Compound & Symmetry & System & Theory & Remark & Result & experiment \\
\hline
Al3Ta & I4/mmm & (102) surface, axes: 3.8 × 3.8 × 8.6 Å & RPBE//rev-vdW-DF2 & not checked against measurements & WF 4.07 eV & Al3Ta (phase not stated): work function = 3 eV (1500 K, approximate) \\
GaN(0001) with co-adsorbed H on surrounding sites & - & reaction CH3* + H* → CH2* + H2(g) (elimination from an adsorbed fragment; the group's H leaves with the other site's H) at two neighbouring top atoms (Ga-CH3 and Ga-H), 75% H coverage of the top-layer atoms, lateral cell area 1.05 nm² & rev-vdW-DF2//r²SCAN+rVV10 & not checked against measurements & energy change of reaction, final state = separated products 1.78 eV; reaction energy to the separated products at the best site found 1.66 eV; ΔE$_{r}$ to the adsorbed product state, prior to desorption 1.70 eV; ΔE$_{des}$ of the gaseous product 0.08 eV & - \\
a free-standing (100) film of 6 cation layers cut from polar orthorhombic (Pca21) ZrO2 & - & polar axis c, with 1 × (O added as a peroxide) on each face per 26 Å² cell & r²SCAN+rVV10 & not checked against measurements; it may have no barrier to the lower form; only metastable; the k-mesh can miss a band edge & average bulk-based EA of the two surfaces 3.30 eV & - \\
a Si dangling bond (backed by three N) with B in place of the Si near the interface of SiO2 on Si3N4 & - & 6.8 Å into the amorphous Si3N4 from interface 1 & HSE06 & one site in one model & total spin moment in charge state -2 0.00 Bohr magnetons; nearest-neighbor distance of the B atom, to N, charge state -2 1.462 Å; IAO partial charge on B (charge state -2) 0.43 e & - \\
isolated neutral Ga–Re atom pair & - & lowest electronic state found, unrestricted calculation & scalar-relativistic r²SCAN & - & twice the total spin projection (2S_z) at 1.4 Å 4; twice the total spin projection (2S_z) at 1.5 Å 4; twice the total spin projection (2S_z) at 1.6 Å 4; twice the total spin projection (2S_z) at 1.8 Å 4; twice the total spin projection (2S_z) at 2 Å 4 & - \\
N$_{2}$ on Si$_{0.5}$Ge$_{0.5}$(100)-(2×1):Cl, one Cl on every dimer atom & - & coverage 0.82 × 10¹⁴ cm⁻², molecular state & HSE06-D3//r²SCAN+rVV10 & not checked against measurements; one random arrangement of the alloy & adsorption energy (negative if bound) -0.11 eV & - \\
non-crystalline InGaZnO$_{4}$ formed by cooling at 270 kelvin per picosecond & - & Zn atom (neighbours O at 1.88, 1.90 and 1.92 Å; nearest metal Ga at 2.80 Å; 2.3 Å from the defect) at an O vacancy (charge +1; the missing O was bonded to 1 In and 3 Zn; nearest metals In at 1.6 Å, Zn at 1.9 Å, Zn at 2.3 Å, Zn at 2.4 Å and Ga at 3.6 Å) & r2SCAN & a learned potential made the glass; this form is never the stable one in HSE06 & integrated s spin density within the atom's PAW sphere -0.002 electrons; p-orbital spin population in the atom's PAW sphere 0.001 electrons; local d spin magnetization in the PAW sphere 0.008 electrons & - \\
amorphous In-Ga-Zn-O (In:Ga:Zn = 4:2:3) & - & O atom (bonded to 3 In and 1 Ga; 3.54 Å from the defect) at interstitial H (charge +1; as a hydroxyl; nearest metals Zn at 2.5 Å, Zn at 2.5 Å, In at 2.5 Å, Ga at 2.8 Å and Ga at 2.8 Å) & HSE06 on r²SCAN geometries & such values missed their lab check; a learned potential made the glass & oxygen-17 quadrupolar coupling C_Q -2.37 MHz & - \\
c-Si & - & $\mathrm{Zn_{Si}}$-$\mathrm{Sb_{Si}}$ associate, charge 0, spin 1/2, about Cs symmetry, nucleus: Si with 4 Si at 2.36 to 2.37 Å, 2.36 Å from the atom with the most spin, mean of 2 alike & DD-PBE0 on HSE06 geometries & probably depends on the cell's size & spin density integrated over the atom's Voronoi cell 0.033 electrons & - \\
amorphous SiOCN (hydrogen content 11 at.%, cell composition Si$_{40}$O$_{40}$N$_{18}$C$_{10}$H$_{14}$) & - & reaction Si-O + HF → Si-F + H-O of one molecule with one Si-O bond, at a representative 1.63 Å Si–O bond, attacked Si coordinated by 2 O, 1 N and 1 C, leaving O by 2 Si, Si–O–Si angle 126° & PBE0-D3(BJ) on r²SCAN+rVV10 geometries & the same calculation in r2SCAN+rVV10 missed its lab check on reaction energies; the glass is a bond-switching model; the attacked bond doesn't fully break & ΔE$_{rxn}$ (vs. free molecule + empty glass, negative = favourable) 0.58 eV & - \\
amorphous Ga-Zn oxide (Ga:Zn = 2:1) & - & Zn atom (bonded to 5 O at 1.92 to 2.49 Å), defect-free, quenched sample 2 & r2SCAN & such values missed their lab check; a learned potential made the glass & ⁶⁷Zn quadrupole coupling C_Q (eQV_zz/h) 20.5 MHz; asymmetry parameter η of the electric field gradient tensor 0.65 & - \\
amorphous SiO2 with 4.1 OH per nm² & - & RuO4 adsorbed on a full inhibitor layer of 1,3-dimethylimidazol-2-ylidene (bound by IMe + H* → C5H9N2*; 0.7 per nm²), 1.45 nm² cell & optB88-vdW//r²SCAN+rVV10 & not checked against measurements; one patch of a glass that a learned potential made; the slab has a lower form & adsorption energy of the intact molecule, negative when bound -0.66 eV & - \\